gas-phase dissociative electron attachment e⁻ + CF3C≡CH → CF3⁻ + C2H, parent molecule: 3,3,3-trifluoropropyne / B2GP-PLYP-D3(BJ)//ωB97X-D3(BJ) (remark: not checked against measurements) / thermochemical reaction threshold ΔE(0 K): 3.74 eV
the gas-phase protolysis GeH4 + HI → GeH3I + H2 / PW6B95-D3(BJ)//ωB97X-D3(BJ) (remark: the same calculation in ωB97M-V missed its lab check on activation energies) / H(TS) − H(separated reactants) at 298 K on the singlet (S = 0) surface: 155.3 kJ/mol
Σ5 (310)[001] symmetric tilt grain boundary in fluorite NiSi2 / DFT (r2SCAN) / shortest Ni–Ni interatomic distance: 2.43 Å / shortest nickel-silicon distance: 2.19 Å / shortest Si–Si interatomic distance: 2.37 Å
bare AlN(10-10), band of the Mo-O stretch of O bonded to Al and Mo (mixed with the Al-O stretch of O bonded to Al and Mo; one mode per cell) at the reacting site after the step MoO2Cl2 → MoO2Cl* + Cl*, 0.9 nm² cell / DFT-PBEsol (remark: not checked against measurements; the product may have lower forms) / out-of-plane IR intensity per cell: 0.3 km/mol
NbB2 (P6/mmm), Co on Nb's site / optB86b-vdW on r2SCAN geometries (remark: not checked against measurements) / solution energy of Co relative to bulk Co and bulk Nb: 1.83 eV
monoclinic HfO2 (#14), copper at an interstitial site (Cu_i), net spin 0 μB at charge +1 and 1 μB at charge 0 / DD-r2SCAN (remark: one charge is never the lowest (negative U); the host also self-traps holes; such values missed their lab check) / vertical emission energy for radiative capture of a hole by the defect in charge state 0: 4.20 eV
cyclopentadienyl on CoSi2(110) with mixed Co–Si termination, 1.62 nm² cell / rev-vdW-DF2 / work function Φ at 0.6 nm⁻²: 4.61 eV / layer-averaged Bader charge of the adsorbates at a surface density of 0.6 nm⁻²: -2.03 e / work function Φ at 1.2 nm⁻²: 4.23 eV / layer-averaged Bader charge of the adsorbates at a surface density of 1.2 nm⁻²: -2.18 e / work function Φ at 1.9 nm⁻²: 3.78 eV / layer-averaged Bader charge of the adsorbates at a surface density of 1.9 nm⁻²: -1.79 e
amorphous SiOCN with 11% H (modelled as Si40O40N18C10H14), reaction Si-C + H2O → Si-OH + H-C of one molecule with one Si-C bond, at one 1.98 Å bond picked for a low transition state, with the attacked Si bonded to 3 O and 1 C, and the leaving C to 2 H and 2 Si at angles of 101°, 102° and 140° to the bond / transition-state theory on r2SCAN+rVV10 (remark: not checked against measurements; the glass is a bond-switching model; may be several orders of magnitude too high; no tunnelling or back reaction) / log10 rate coefficient (s⁻¹, molecule already at the bond, 25 °C): 6.1 / log10(r/s⁻¹) for the per-bond rate r at 25 °C and an equilibrium gas pressure of 1 bar: -5.5
gas-phase reaction Hf(vinyl)(OMe)3 → Hf(OMe)3 + vinyl / a collision-limit estimate on CCSD(T)//PBE0-D3(BJ) (remark: not checked against measurements) / common logarithm of an upper bound on the high-pressure-limit rate constant in s⁻¹ at 200 °C: -18.6 / common logarithm of an upper bound on the high-pressure-limit rate constant in s⁻¹ at 300 °C: -11.8 / common logarithm of an upper bound on the high-pressure-limit rate constant in s⁻¹ at 400 °C: -6.9
amorphous Ta2O5 with 4.7 OH groups/nm², surface O atom (bonded to 2 Ta, and to Ti of the adsorbate; 2.6 Å below the adsorbate-free surface's top heavy atom) beside the adsorbed product of the step O-H* + Ti(NMe2)4 → O-Ti(NMe2)3* + HNMe2, coverage 0.79 per nm² / r2SCAN on r2SCAN+rVV10 geometries (remark: one small patch, and a learned potential made the glass; the surface is metastable, as it has a lower form; the product may have lower forms) / O Bader charge (ground state): -1.17 e / O Bader charge (core-hole state, incl. hole charge): -0.72 e
gaseous SiH3(OPh), name: (phenoxy)silane / binary-encounter-Bethe (BEB) theory on Hartree-Fock orbitals with an ωB97M-V threshold (remark: not checked against measurements) / Maxwellian EII rate coefficient at kT_e = 2 eV: 5.6e-16 m³/s / Maxwellian EII rate coefficient at kT_e = 3 eV: 3.9e-15 m³/s / Maxwellian EII rate coefficient at kT_e = 5 eV: 2.3e-14 m³/s / Maxwellian EII rate coefficient at kT_e = 10 eV: 1.2e-13 m³/s
C dangling bond (backed by three Si, a C adatom over a second-layer C) with added H near the interface of SiO2 on the polar faces of 4H-SiC, 0.4 Å into the amorphous SiO2 from interface 1, the Si face, (0001), of 4H-SiC against SiO2 / DFT (r2SCAN) (remark: one site in one model; a lower structure may be missing; the same calculation in HSE06 missed its lab check) / passivation reaction energy referenced to H2 molecules, with the Fermi level at midgap of 4H-SiC (negative = exothermic): -1.54 eV
adsorbate-free Ru (0001) facet, P atom (bonded to 3 H, and to Ru of the surface) of intact adsorbed PH3, coverage 0.99 per nm² / r2SCAN+rVV10 (remark: at best metastable, as a reacted form is lower) / P–H bond length: 1.41 Å / interatomic distance of the P-Ru bond (adsorbate to substrate): 2.28 Å / vertical position with respect to the top non-H surface atom prior to adsorption: 2.4 Å
Si3N4(10-10) (β phase, NH2: 4.5 nm⁻², NH: 4.5 nm⁻²), adsorbed product of the step N-H* + HfCl4 → N-HfCl3* + HCl, coverage 0.76 per nm² / r2SCAN on r2SCAN+rVV10 geometries (remark: the product may have lower forms) / adsorbate-induced vacuum level shift relative to the adsorbate-free surface: 0.78 eV
free-standing ML β-ZrNCl containing one O_N point defect / rev-vdW-DF2 (remark: depends on the cell's size; not checked against measurements) / formation energy when neutral (from O2 gas and N2 gas): -2.42 eV
bare alpha-Al2O3 (0001), surface O atom (bonded to 3 Al, and to Zr of the adsorbate; 0.1 Å below the adsorbate-free surface's top heavy atom; one of 3 alike) beside reacted ZrCp(NMe2)3 (split into C6H18N3Zr (on Al and O) and C5H5 (on Al)), coverage 0.73 per nm² / r2SCAN+rVV10 (remark: other products may be lower) / shortest O–Al bond length: 1.80 Å / max. O-Al bond distance: 1.99 Å / d(O–Zr_ads): 2.19 Å
aqueous oxidation of the Ge-Ge bond of Ge(GeH3)(OH)2-GeH3 (a cluster model of germanium) by peracetic acid with HF, 3 further explicit waters, etchant at 1 mol/L, its parts already together, multistep oxidation / ωB97M-V/C-PCM//B3LYP-D4 (remark: this method missed its lab check; the change with temperature is unreliable; B3LYP-D4 and ωB97M-V disagree, so the saddle may be misplaced; probably too high, as this functional overestimates saddles with a long O-O bond; ωB97M-V's barriers for Ge and SiGe are far above those from measured etch rates) / log10(k_Eyring/s⁻¹) per bond at 80 °C with 1 mol/L pre-associated etchant: -2.6
bare (111) face of copper, reaction HfCp(NMe2)3 → C11H22HfN3* + H* (by C-H scission; HfCp(NMe2)3 = (cyclopentadienyl)tris(dimethylamido)hafnium) at a full inhibitor layer of 1-hexyne (bound by BuCCH → C6H9* + ½ H2; 6.1 per nm²), 1.48 nm² cell / r2SCAN+rVV10 (remark: not checked against measurements; a surface atom is drawn up, over an unknown barrier; from a constrained structure, not a true saddle) / ΔE‡ relative to the separated reactants: 4.34 eV / activation barrier from the adsorbed state: 4.83 eV / transition-state destabilization by the inhibitor (positive if raised), inhibited minus uninhibited surface at their respective best sites: 4.99 eV
wurtzite ZnO, complex of silicon on the zinc site and a missing zinc atom (SiZn–VZn), charge 0 / DFT (r2SCAN) / atoms-in-molecules (AIM) charge of one oxygen atom 3.2 Å from the defect's center: -1.49 e / avg. Bader charge (2 Zn sites, 3.6 Å from defect center): 1.27 e / atoms-in-molecules (AIM) charge of one oxygen atom 3.6 Å from the defect's center: -1.24 e / avg. Bader charge (2 Zn sites, 4.2 Å from defect center): 1.27 e / avg. Bader charge (3 Zn sites, 4.3 Å from defect center): 1.27 e
Ta2N (P-31m), Mo migration by the vacancy mechanism, on Ta's site, paired with a vacancy of Ta, rich limits set by the pure elements or spontaneous vacancies, ignoring other compounds / optB86b-vdW on r2SCAN geometries (remark: the same calculation in r2SCAN missed its lab check; diffusion in real samples may be far faster) / diffusion activation energy at the equilibrium vacancy concentration under Ta-rich conditions: 5.99 eV / diffusion activation energy at the equilibrium vacancy concentration under N-rich conditions: 4.44 eV
amorphous In-Ga-Zn-O (In:Ga:Zn = 1:3:2), O atom (bonded to 1 In, 2 Ga and 1 Zn; 3.46 Å from the defect) at interstitial H (charge +1; as a hydroxyl; nearest metals Zn at 2.4 Å, Ga at 2.4 Å, In at 2.7 Å, Zn at 3.1 Å and In at 3.1 Å) / DFT (r2SCAN) (remark: not checked against measurements; a learned potential made the glass; without the cell's charged background, about 0.2 eV higher per unit of positive charge; with the core hole its sign may differ) / O 1s binding energy shift in the initial-state approximation, relative to the O mean in the pristine film: 0.54 eV / initial-state oxygen 1s core-electron binding energy minus that of the same atom without the defect: 0.19 eV
reaction Al(CH3)2Cl* → Al(CH3)2* + Cl* on Al-terminated θ-CuAl2(001) precovered with 15.7 Al per nm², 1.46 nm² cell / harmonic transition-state theory on RPBE//rev-vdW-DF2 (remark: the surface itself rearranges) / log10 of the forward rate constant in s⁻¹ at 200 °C: 13.0 / log10 of the forward rate constant in s⁻¹ at 300 °C: 13.0 / log10 of the forward rate constant in s⁻¹ at 400 °C: 13.1 / log10 of the reverse reaction rate per site in s⁻¹ at unit coverages and 300 °C: 10.7 / log10 of the reactive sticking probability at 300 °C: -1.9
clean (100) surface of TiN, inhibitor layer of pivalic acid (bound by tBuCOOH → C5H9O2* + ½ H2), 1.78 nm² cell / rev-vdW-DF2//r2SCAN+rVV10 (remark: r2SCAN+rVV10 missed its lab check on layers' densities and losses; its electronic state is in doubt) / reaction energy per added molecule from 0 to 0.6 per nm²: -2.32 eV / reaction energy per added molecule from 0.6 to 1.1 per nm²: -2.37 eV / reaction energy per added molecule from 1.1 to 1.7 per nm²: -2.42 eV / reaction energy per added molecule from 1.7 to 2.2 per nm²: -2.47 eV / reaction energy per added molecule from 2.2 to 2.8 per nm²: -2.52 eV / reaction energy per added molecule from 2.8 to 3.4 per nm²: -1.86 eV
the reaction SiH3F* → SiH2F* + H* on Si-terminated C49-TiSi2(021) (axes a < c < b) / optB88-vdW//rev-vdW-DF2 (remark: the same calculation in rev-vdW-DF2 missed its lab check) / activation energy (Ea) relative to the adsorbed reactant state: 0.21 eV / transition-state energy relative to the gas-phase reactant: -0.15 eV